Calculated properties

monoclinic ordered In₀.₇₅Ga₀.₂₅Te₀.₂₅S₀.₇₅ (Pm, monoclinic) ((001) in-plane biaxial strain of -0.5%) was studied in PBEsol, where its elastic strain energy equals 0.312 meV atom⁻¹ and its mean in-plane stress σ∥ (positive = tensile) equals -0.340 GPa.

ZrNb2Ti3Ge2Si (Amm2) (-1.2% biaxial strain in the (010) plane) was studied in PET-OMat-S (machine-learned potential), where its elastic strain energy equals 4.061 meV atom⁻¹ and its mean in-plane stress σ∥ (positive = tensile) equals -3.328 GPa.

tetragonal Co1 In3 (P4₂/mnm, tetragonal) (uniaxially strained by +0.75% along [110]) was studied in r2SCAN, where its elastic strain energy equals 0.405 meV atom⁻¹ and its uniaxial stress (tension positive) equals 0.874 GPa.

Within r2SCAN, monoclinic Ag3 As1 Cd2 O6 (C2/m, monoclinic) (shear strain of +1.2% between the [010] and [100] directions) is found to have an elastic strain energy of 0.249 meV atom⁻¹ and a shearing stress (τ) of 0.473 GPa.

Sb2Ga2SSe5 (Cm) (-0.75% uniaxial strain along [001]) was studied in r²SCAN+D3(BJ), where its elastic strain energy equals 0.315 meV atom⁻¹ and its uniaxial stress (tension positive) equals -0.499 GPa.

post-perovskite CaPtO₃ (shear strain of +2.25% between the [100] and [010] directions) was studied in r2SCAN, where its elastic strain energy equals 1.710 meV atom⁻¹ and its shearing stress (τ) equals 2.111 GPa.

monoclinic Cu2 Hf1 Te3 (C2/m, monoclinic) (uniaxially strained by -3.6% along [100]) was studied in r2SCAN, where its elastic strain energy equals 8.678 meV atom⁻¹ and its uniaxial stress (tension positive) equals -3.089 GPa.

Within PBEsol, La5P4Sb (C2/m) (+1% biaxial strain in the (001) plane, other dimensions held) is found to have an elastic strain energy of 2.902 meV atom⁻¹ and a mean in-plane stress σ∥ (positive = tensile) of 1.699 GPa.

Within MEAM (force field), PtFe15 (Pm-3m) (-0.5% uniaxial strain along [001]) is found to have an elastic strain energy of 0.152 meV atom⁻¹ and a uniaxial stress (tension positive) of -0.823 GPa.

Within SevenNet-0 (machine-learned potential), monoclinic Cd5 Hg1 O6 (C2/m, monoclinic) ((001) plane strained biaxially by +1.6%, remaining dimensions unchanged) is found to have an elastic strain energy of 6.199 meV atom⁻¹ and a mean in-plane stress σ∥ (positive = tensile) of 4.325 GPa.

rhombohedral Al7 Ta6 (R3̄m, rhombohedral) (uniaxially strained by -1% along [112̄0]) was studied in EAM (force field), where its elastic strain energy equals 0.534 meV atom⁻¹ and its uniaxial stress (tension positive) equals -0.967 GPa.

2H-ScCuO₂ (P6₃/mmc, hexagonal) (shear strain of +1.5% between the [112̄0] and [11̄00] directions) was studied in rigid-ion Morse (force field), where its elastic strain energy equals 0.699 meV atom⁻¹ and its shearing stress (τ) equals 1.175 GPa.

triclinic S1 Se1 (P1, triclinic) ((001) in-plane biaxial strain of +3%) was studied in PET-MAD-S 1.6+D3(BJ) (machine-learned potential), where its elastic strain energy equals 1.798 meV atom⁻¹ and its mean in-plane stress σ∥ (positive = tensile) equals 0.330 GPa.

cubic Pd1 Se2 (Pa3̄, cubic) (uniaxially strained by +1% along [010]) was studied in PBEsol, where its elastic strain energy equals 0.037 meV atom⁻¹ and its uniaxial stress (tension positive) equals 0.272 GPa.

triclinic C₁₂H₁₀CuN₁₂ (P1̄, triclinic) ((001) in-plane biaxial strain of -0.75%) was studied in PET-OMat-S+D3(BJ) (machine-learned potential), where its elastic strain energy equals 0.061 meV atom⁻¹ and its mean in-plane stress σ∥ (positive = tensile) equals -0.138 GPa.

Within LDA, HfSnO4 (Pmn21) (+2% uniaxial strain along [001]) is found to have an elastic strain energy of 1.623 meV atom⁻¹ and a uniaxial stress (tension positive) of 2.228 GPa.

tetragonal La1 Na1 O6 Ti2 (P4/mmm, tetragonal) ((100) in-plane biaxial strain of -2%) was studied in r2SCAN, where its elastic strain energy equals 13.04 meV atom⁻¹ and its mean in-plane stress σ∥ (positive = tensile) equals -8.982 GPa.

Within MEAM (force field), L10 NiFe (uniaxially strained by +2.25% along [110]) is found to have an elastic strain energy of 1.487 meV atom⁻¹ and a uniaxial stress (tension positive) of 1.861 GPa.

Within GFN1-xTB (tight binding), tetradymite-type Bi₂Te₂Se (R3̄m, rhombohedral) (+1.5% [11̄00] uniaxial strain, lateral dimensions fixed) is found to have an elastic strain energy of 1.693 meV atom⁻¹ and a uniaxial stress (tension positive) of 1.214 GPa.

Within r2SCAN, CsMg4SbAs2 (P4/mmm) (+2% biaxial strain in the (100) plane, other dimensions held) is found to have an elastic strain energy of 4.551 meV atom⁻¹ and a mean in-plane stress σ∥ (positive = tensile) of 1.236 GPa.

Within r2SCAN, triclinic Ag3 Au1 Hg2 O8 (P1̄, triclinic) (uniaxially strained by +1% along [100]) is found to have an elastic strain energy of 0.312 meV atom⁻¹ and a uniaxial stress (tension positive) of 0.909 GPa.

Within PBEsol, monoclinic As2 Sc4 Se3 (C2/m, monoclinic) (uniaxially strained by +1.5% along [010]) is found to have an elastic strain energy of 1.343 meV atom⁻¹ and a uniaxial stress (tension positive) of 1.379 GPa.

Within PET-MAD-S 1.6 (machine-learned potential), Ta2W3Mo2 (R-3m) (+2% biaxial strain in the (0001) plane, other dimensions held) is found to have an elastic strain energy of 18.60 meV atom⁻¹ and a mean in-plane stress σ∥ (positive = tensile) of 8.777 GPa.

tetragonal Br1 Li1 O2 (P4₂/ncm, tetragonal) ((001) in-plane biaxial strain of +2.4%) was studied in r²SCAN+D3(BJ), where its elastic strain energy equals 2.206 meV atom⁻¹ and its mean in-plane stress σ∥ (positive = tensile) equals 1.221 GPa.

monoclinic Ca3 Mg1 Mo4 O16 (C2, monoclinic) (shear strain of +4.5% between the [001] and [010] directions) was studied in PET-MAD-S 1.6 (machine-learned potential), where its elastic strain energy equals -1.331 meV atom⁻¹ and its shearing stress (τ) equals -0.271 GPa.

Within GFN1-xTB (tight binding), CuAu-ordered In₀.₅Ga₀.₅P (P4̄m2, tetragonal) ((001) in-plane biaxial strain of +1.2%) is found to have an elastic strain energy of 1.982 meV atom⁻¹ and a mean in-plane stress σ∥ (positive = tensile) of 1.092 GPa.

LiFeBr2I2 (C2) (+1.5% biaxial strain in the (001) plane) was studied in SevenNet-0 (machine-learned potential), where its elastic strain energy equals 0.654 meV atom⁻¹ and its mean in-plane stress σ∥ (positive = tensile) equals 0.176 GPa.

Within PET-OMat-S (machine-learned potential), rhombohedral Ag3 S1 Se3 Ta1 (R3m, rhombohedral) ((112̄0) in-plane biaxial strain of +2%) is found to have an elastic strain energy of 2.747 meV atom⁻¹ and a mean in-plane stress σ∥ (positive = tensile) of 0.710 GPa.

monoclinic ordered In₀.₆Sc₀.₄N (C2/m, monoclinic) (+3% [001] uniaxial strain, lateral dimensions fixed) was studied in PET-OMAD-S (machine-learned potential), where its elastic strain energy equals 11.24 meV atom⁻¹ and its uniaxial stress (tension positive) equals 9.845 GPa.

D0a MoNi₃ ((001) plane strained biaxially by +2.4%, remaining dimensions unchanged) was studied in EAM (force field) (remark: doubtful: it relaxed to a cell whose proportions differ from the given one's by over 8%), where its elastic strain energy equals 15.50 meV atom⁻¹ and its mean in-plane stress σ∥ (positive = tensile) equals 8.023 GPa.

tetragonal Cd1 K1 O2 Rb1 (I4mm, tetragonal) ((001) in-plane biaxial strain of +3%) was studied in MACE-MPA-0+D3(BJ) (machine-learned potential), where its elastic strain energy equals 5.364 meV atom⁻¹ and its mean in-plane stress σ∥ (positive = tensile) equals 1.128 GPa.

tetragonal Mg1 Pd4 Sb3 Sr2 (P4̄m2, tetragonal) ((100) in-plane biaxial strain of +1.2%) was studied in r2SCAN (remark: doubtful), where its elastic strain energy equals 2.965 meV atom⁻¹.